First-principles data

## amorphous SiO2 with 4.1 OH per nm², N atom (in C11H24HfN3; bonded to 2 C and Hf; one of 2 alike) of reacted HfCp(NMe2)3 (turned into C11H24HfN3 (with H from the slab, on O)), coverage 0.69 per nm²
PBEsol ΔSCF on r2SCAN+rVV10 geometries results
remark: not checked against measurements; one small patch, and a learned potential made the glass; the surface is metastable, as it has a lower form; other products may be lower
BE(N 1s) − BE(N 1s of N bound to 2 C and one Hf in gas-phase HfCp(NMe2)3): -0.20 eV